Calculated properties

Formula, Symmetry, Method, "Resistivity × MFP, worst axis [×10⁻¹⁶ Ω m²]"
Fe4P3, C2/m, DFT (r2SCAN), 93.3